Simulation summary

We ran r2SCAN meta-GGA on ordered In0.5Ga0.5Se in I222, no. 23 (+3.6% (001) biaxial strain) and found that its theoretical smallest direct gap is 0.444 eV.